CuAuCdGeTe4 in I-4 was studied in DFT-HSE06, where its volume equals 30.1 A^3/atom.
Within DFT-r2SCAN, KAuC2 in P42/mmc is found to have a unit-cell edge length a of 5.151 Å, a c lattice constant of 7.440 Å, a density of 4.376 g/cm³, a mean nearest-neighbour (NN) spacing of 1.917 Å, a shortest bond length from C to its first coordination sphere of 1.238 Å and a largest C–ligand distance in the first coordination shell of 1.238 Å.
Within DFT-r2SCAN, NbRuNiCu in Pmmm (remark: doubtful: the average over energy may be far from the value at the Fermi level itself, and can even change the other way) is found to have a density of states within about 0.2 eV of the Fermi energy of 0.254 states/eV per atom.
Within PET-OMAD-S+D3(BJ) (machine-learned potential), TiRhAs in F-43m is found to have an E_form of -0.88 eV atom⁻¹.
Within PET-OMat-S+D3(BJ) (machine-learned potential), GaAl4N5 in Imm2 (remark: without LO-TO splitting) is found to have a top zone-centre optical mode of 786 cm^-1.
When unstrained Nb3Si (Ti3P type, P42/n) is measured, the density is 7.53 g/cm³. Within DFT-r2SCAN, A15 Nb3Si in Pm-3n (-0.5% uniaxial strain along [110]) is found to have a density of 7.701 g/cm³, a mean nearest-neighbour (NN) spacing of 2.619 Å, a shortest bond length from Si to its first coordination sphere of 2.844 Å, a largest Si–ligand distance in the first coordination shell of 2.851 Å and a mean lateral strain ε_lat of 0.171 %.
WMo in Cmmm was studied in PBEsol+DMFT, where its long-time d-shell moment in the paramagnet (maximum over sites) equals 0.038 μ_B, its maximum short-time (τ = 0) d-shell moment equals 1.728 μ_B and its quasi-particle mass in units of the bare band mass equals 1.053.
Within DFT-r2SCAN, IrNi2GaB in P4/mmm is found to have a volume of 11.8 A^3/atom.